Computed values

[DFT (r2SCAN)] InGaZnO4 (amorphous), In atom (neighbours O at 2.06, 2.10, 2.18, 2.22 and 2.26 Å; nearest metal Zn at 3.11 Å; 4.61 Å from the defect) at an O vacancy (charge +1; the missing O was bonded to 3 In and 1 Zn; nearest metals Zn at 1.8 Å, In at 2.0 Å, In at 2.3 Å, In at 2.5 Å and Ga at 3.6 Å) (remark: not checked against measurements; a learned potential made the glass; this method's Ga and In couplings were 30 to 70% too small in two measured radicals; the isotropic part lacks core polarization; this form is never the stable one in HSE06): A_iso(¹¹⁵In) = 158 MHz, weakest principal hyperfine coupling to the indium-115 nucleus = 155 MHz, principal hyperfine parameter Aii of ¹¹⁵In (second largest in magnitude) = 156 MHz, largest-magnitude eigenvalue of the In-115 hyperfine matrix = 164 MHz